Calculated properties

According to r2SCAN+D3(BJ), ZrS2I2 [P-1] (+1.5% biaxial strain in the (001) plane) has a theoretical smallest direct gap of 1.523 eV.
In experiments on GeSe (orthorhombic, Pnma) at ambient pressure, the band gap is 1.16 eV. At the vdW-DF-cx level, GeSe [P63/mmc] (at a pressure of 1 GPa) shows a theoretical band gap of 0.00 eV.